First-principles data

Calculations on NaZn2AlO4 [I-42m] with DFT-PBEsol yield a volume of 11.8 Å³ per atom.